Task: estimate the r2SCAN result for orthorhombic calcium lanthanum rhodium arsenide CaLaRh<sub>2</sub>As<sub>2</sub> (space group Imm2).
Answer: 5d-projected electron count per La site in the occupied bands 2.0, occupied La 5d band center relative to the Fermi level -2.59 eV, 4f-projected electron count per La site in the occupied bands 0.2, occupied La 4f band center relative to the Fermi level -1.73 eV, 4d-projected electron count per Rh site in the occupied bands 8.5 and occupied Rh 4d band center relative to the Fermi level -2.33 eV

Task: estimate the r2SCAN+rVV10 result for C12H30N2O7 (space group R3).
Answer: 2p-projected electron count per N site in the occupied bands 3.1 and band center ε_2p − E<sub>VBM</sub> of occupied N states -5.42 eV

Q: What does r2SCAN give for trigonal titanium niobium arsenide TiNbAs<sub>2</sub> (space group P-3m1)?
A: The 3d-projected electron count per Ti site in the occupied bands is 2.9, the occupied Ti 3d band center relative to the Fermi level is -2.22 eV, the 4d-projected electron count per Nb site in the occupied bands is 4.3, the occupied Nb 4d band center relative to the Fermi level is -2.82 eV, the 4s-projected electron count per As site in the occupied bands is 1.5 and the occupied As 4s band center relative to the Fermi level is -11.68 eV.

Task: estimate the r2SCAN result for tetragonal intermetallic CaPd<sub>8</sub>Ga<sub>4</sub> (space group I4/mmm).
Answer: 4d-projected electron count per Pd site in the occupied bands 9.4, occupied Pd 4d band center relative to the Fermi level -3.02 eV, 4s-projected electron count per Ga site in the occupied bands 1.1, occupied Ga 4s band center relative to the Fermi level -7.38 eV, 4p-projected electron count per Ga site in the occupied bands 2.2 and occupied Ga 4p band center relative to the Fermi level -3.96 eV